{"compound": "La₂RuPd", "space_group": "Fm3̄m", "method": "hybrid DFT (HSE06)", "DOS within ~0.4 eV of E_F [states/eV per atom]": 0.450}
{"compound": "NbMo₃C₂N₂", "space_group": "P6̄m2", "system": "neutral Nb-on-Mo antisite (next to 3 C and 3 N), 32-atom cell, from the pure elements", "method": "optPBE-vdW", "remark": "doubtful: it includes the strain energy of another functional's geometry", "defect formation enthalpy ΔH_f [eV]": -0.80}
{"compound": "Pb₆SSe₄Te", "space_group": "P1", "system": "neutral S-on-Pb antisite (next to 6 Se), 36-atom cell, from the pure elements", "method": "DFT (r2SCAN)", "defect formation enthalpy ΔH_f [eV]": 3.04}
{"compound": "TaNb₂WS₈", "space_group": "P6̄m2", "system": "neutral Ta vacancy defect, 48-atom cell, from the pure elements", "method": "PET-OMat-S (machine-learned potential)", "remark": "doubtful: it includes the strain energy of another functional's geometry", "defect formation enthalpy ΔH_f [eV]": 5.68}
{"compound": "NiCu2Sn4", "space_group": "C2/m", "system": "(010) surface, 10.3 Å film", "method": "HSE12", "DOS within ~0.2 eV of E_F [states/eV per atom]": 0.277}
{"compound": "ordered In₀.₂₅Al₀.₇₅Sb (112̄0) surface", "space_group": "R3m", "system": "11.1 Å film", "method": "DFT-PBEsol", "E_vac − E_CBM [eV]": 4.31}
{"compound": "Hf₂B₃", "space_group": "Cmcm", "method": "optPBE-vdW", "DOS within ~0.2 eV of E_F [states/eV per atom]": 0.321}
{"compound": "BaMo₃Te₃ (0001) surface", "space_group": "P6₃/m", "system": "4.6 Å film", "method": "DFT (r2SCAN)", "E_vac − E_CBM [eV]": 3.67}
{"compound": "post-perovskite MnGeO₃", "method": "LDA+U", "remark": "not the ground state", "largest local magnetic moment (spin contribution) [μ_B]": 4.656, "lab value": "MnGeO3 (orthorhombic, Pbca): ordered moment 4.27 μB (for Mn, 1.1 K, Mn II site)"}
{"compound": "ScHf₄N₄", "space_group": "I4/m", "method": "hybrid DFT (HSE06)", "remark": "doubtful: it includes the strain energy of another functional's geometry", "heat of formation [eV atom⁻¹]": -1.65}
{"compound": "Zr4Ti4Zn4Ga3Si", "space_group": "I222", "method": "DFT-PBEsol", "ρ [g/cc]": 6.702, "avg. NN distance r_NN [Å]": 2.803, "unit-cell parameter a [Å]": 5.824, "b-axis lattice constant [Å]": 7.708, "unit-cell parameter c [Å]": 11.65, "average distance from Ga to its 12 nearest neighbors [Å]": 2.855}
{"compound": "ordered Ag₂BiSbTe₀.₅Se₃.₅", "space_group": "P2/m", "system": "far pair", "method": "DFT-PBEsol", "calculated energy of the lowest unoccupied state relative to the highest occupied state [eV]": 0.000}
{"compound": "Ba₃LaMg₁₀Si₆", "space_group": "I4mm", "method": "MACE-MPA-0 (machine-learned potential)", "V/N [Å3/atom]": 24.8}
{"compound": "Ni₂Cu", "space_group": "C2/c", "method": "DFT (r2SCAN)", "V/N [Å3/atom]": 10.8}
{"compound": "Mg₄Sc₃Ag (110) surface", "space_group": "P4/mmm", "system": "7.4 Å film", "method": "DFT (LDA)", "remark": "doubtful: it includes the strain energy of another functional's geometry", "E_surf [J/m2]": 1.26}
{"compound": "Na₂MgSnSe₄ (100) surface", "space_group": "I4̄", "system": "13.8 Å film", "method": "DFT (LDA)", "calculated smallest direct gap [eV]": 1.546}
{"compound": "RuIr₂Cu₂Al₄", "space_group": "I4̄m2", "method": "DFT-PBEsol", "V/N [Å3/atom]": 15.6}
{"compound": "KBaHgSb", "space_group": "F4̄3m", "method": "DFT (r2SCAN)", "heat of formation [eV atom⁻¹]": -0.82}
{"compound": "HfNb₂Te₆", "space_group": "C2/m", "system": "sheet, 2 layers", "method": "DFT (LDA)", "DOS within ~0.2 eV of E_F [states/eV per atom]": 0.669}
{"compound": "PbMgSnSe₃", "space_group": "C2", "method": "r²SCANh", "median optical excitation energy [eV]": 3.579}
{"compound": "MoCo3Si5", "space_group": "P3m1", "system": "(11-20) surface, 3.8 Å film", "method": "DFT-PBEsol", "E_surf [J/m2]": 2.23}
{"compound": "Mg₂La₂Bi₂O", "space_group": "I4/mmm", "method": "hybrid DFT (HSE06)", "V/N [Å3/atom]": 24.3}
{"compound": "CaY₂ZrP₄", "space_group": "P2/m", "system": "neutral Zr-on-Ca antisite, 32-atom cell, from the pure elements", "method": "r²SCAN+D3(BJ)", "defect formation enthalpy ΔH_f [eV]": -1.04}
{"compound": "Y2BiO2", "space_group": "I4/mmm", "system": "Cd substituting for Y, 25% Cd", "method": "DFT (r2SCAN)", "remark": "doubtful", "doped-site bond distance d_avg, averaged over the 4 nearest neighbours [Å]": 2.311}
{"compound": "Au4InSi", "space_group": "P-1", "method": "SG4", "DOS within ~0.4 eV of E_F [states/eV per atom]": 0.329}
{"compound": "Pt₂B", "space_group": "P6₃/mmc", "system": "substitutional Fe impurity at the Pt site, 1 in 16", "method": "BLYP", "remark": "doubtful: it includes the strain energy of another functional's geometry", "substitutional energy [eV]": 0.16}
{"compound": "Ba₃Ga₂Si₂", "space_group": "C2/m", "system": "substitutional In impurity at the Si site, 1 in 10", "method": "HISS", "DOS within ~0.4 eV of E_F [states/eV per atom]": 0.305}
{"compound": "CoNiAs (010) surface", "space_group": "Pnma", "system": "5.2 Å film", "method": "DFT (r2SCAN)", "avg. NN distance r_NN [Å]": 2.279, "distance between the top and bottom atomic planes of the slab [Å]": 3.812, "shortest interatomic contact [Å]": 2.228}
{"compound": "SnGe₅", "space_group": "P2₁", "system": "neutral Ge self-interstitial, 24-atom cell, Sn-rich", "method": "TPSS", "remark": "doubtful: it includes the strain energy of another functional's geometry", "defect formation enthalpy ΔH_f [eV]": 1.74}
{"compound": "Ca3MgIn", "space_group": "Cmcm", "system": "(001) surface, 10.9 Å film", "method": "mBEEF", "remark": "doubtful: it includes the strain energy of another functional's geometry", "E_surf [J/m2]": 0.60}
{"compound": "hexagonal WSi₂", "space_group": "P6₂22", "system": "substitutional Cd impurity at the Si site, 1 in 18", "method": "DFT-PBEsol", "substitutional energy [eV]": 2.08}
{"compound": "LaZrPd₂", "system": "(110) film, about 7 Å thick (on the ordered crystal's own axes), with Lu for the outermost La", "method": "DFT (r2SCAN)", "remark": "doubtful", "DOS within ~0.2 eV of E_F [states/eV per atom]": 0.727}